Calculated properties

Crystal	Space group	System	Method	Remark	Result
Pt₄S₃Se₅	-	free-standing 2D crystal	DFT-LDA	doubtful	EA 4.45 eV
Mg₃La₄Zn	No. 123	neutral Zn_{La} (14-fold site), 32-atom cell, μi = μi(pure element)	DFT (PBEsol)	-	formation energy 0.76 eV
SrCo₂Al₉	No. 191	Fe_{Co}, substitution level 1/4	HSE06 hybrid DFT	-	energy of substitution 1.43 eV
Al7P4As2Sb	R3m	-	B3LYP	-	calculated largest gap near EF 1.376 eV; calculated E_LUMO − E_HOMO 1.376 eV
FrSbO₃	No. 2	neutral V_{O}, 30-atom cell, μi = μi(pure element)	HSE06 hybrid DFT	-	formation energy 3.53 eV
NiCu₄Al₅(101) surface	No. 123	d_slab = 8.7 Å	DFT (PBEsol)	doubtful	DOS near EF (about ±0.2 eV) 0.288 states/eV per atom
Y₆CoCu₅	No. 71	-	r2SCAN meta-GGA	-	cell volume per atom 20.3 Å3/atom
MgMn₂P₂O₈F₂	No. 1	neutral V_{F} (next to 1 Mg and 1 Mn), 30-atom cell, μi = μi(pure element)	r2SCAN meta-GGA	-	formation energy 4.28 eV
B2 ruthenium monoaluminide	-	Re_{Ru}, substitution level 1/16	r2SCAN+SOC	-	DOS near EF (about ±0.4 eV) 0.687 states/eV per atom
NbMoS₄	No. 59	free-standing 2D crystal, 1-layer-thick film	rev-vdW-DF2	-	DOS near EF (about ±0.2 eV) 0.532 states/eV per atom
Sr₂Ag₄SbAs₃	No. 115	neutral Sbᵢ, 30-atom cell, μi = μi(pure element)	r2SCAN meta-GGA	-	formation energy 1.84 eV
CsGaCl₃	No. 2	-	r2SCAN-L	-	average electron effective mass 1.03 m_0
D022 MoNi₃	-	-	HISS	-	calculated band-gap energy 0.00 eV
Hg₃ZnTe₄(11-20) surface	No. 160	d_slab = 11.3 Å	HSE06 hybrid DFT	-	calculated minimum direct band gap 1.268 eV
Sn5Ge2Si5	P1	Ga substituting for Sn (site 1 of 5), 1 in 10	HSE06 hybrid DFT	-	calculated E_LUMO − E_HOMO 0.000 eV
Zn₂HfO₄	No. 55	Nb_{Hf}, substitution level 1/4	r2SCAN meta-GGA	-	calculated largest gap near EF 2.281 eV; calculated E_LUMO − E_HOMO 0.637 eV
Nb₂NiGe₂(100) surface	No. 12	d_slab = 4.3 Å	HSE12s	doubtful	DOS near EF (about ±0.2 eV) 0.460 states/eV per atom
Y3Au2Ga	P4/mmm	-	DFT-LDA	-	DOS near EF (about ±0.4 eV) 0.681 states/eV per atom
BaInBi	P3m1	-	DFT (PBEsol)	-	harmonic mean of the directional hole effective masses 0.276 m_0
Hf₆PtAl₂	No. 189	neutral Hᵢ, 27-atom cell, μi = μi(pure element)	PET-OMat-S (machine-learned potential)	-	formation energy -0.65 eV
AgCu₉	No. 47	-	DFT (PBEsol)	-	cell volume per atom 11.9 Å3/atom
Ag₂Al(010) surface	No. 11	d_slab = 7.5 Å	DFT (PBEsol)	-	DOS near EF (about ±0.2 eV) 0.283 states/eV per atom
MgScZrIr	No. 216	-	SevenNet-l3i5+D3(BJ) (machine-learned potential)	-	bulk modulus K 117 GPa
LiYI₄	No. 10	free-standing 2D crystal, number of layers: 2	HSE06+D3	-	EA 3.77 eV
LaAu₆(001) surface	No. 15	d_slab = 8.9 Å	r2SCAN+SOC	-	vacuum work function 4.82 eV
Mg₂Hf₂Pt₃(10-11) surface	No. 166	d_slab = 11.7 Å	HSE06 hybrid DFT	-	vacuum work function 3.20 eV
tribarium silicate (Ba₃SiO₅)	No. 140	Ru_{Si}, substitution level 1/4	HSE06 hybrid DFT	-	energy of substitution 8.24 eV
MgV2Ir3	P4/mmm	-	SevenNet-0 (machine-learned potential)	without LO-TO splitting	ω_max(Γ) 303 cm⁻¹
Cu₂ZnHg₃B₂Se₈	No. 5	-	M05	-	calculated band-gap energy 2.06 eV
CoNi₂Ga₃	No. 123	Fe_{Co}, substitution level 1/4	DFT (PBEsol)	-	DOS near EF (about ±0.4 eV) 0.522 states/eV per atom
ScZn₃InO₆	No. 160	neutral V_{Zn} (site 3 of 3), 33-atom cell, μi = μi(pure element)	SevenNet-l3i5 (machine-learned potential)	doubtful: the cell, or its vacuum, may be too small for this result	formation energy 4.40 eV
Ba₂Mg₆Sn₃(10-10) surface	No. 189	d_slab = 22.7 Å	HSE06 hybrid DFT	-	DOS near EF (about ±0.2 eV) 0.280 states/eV per atom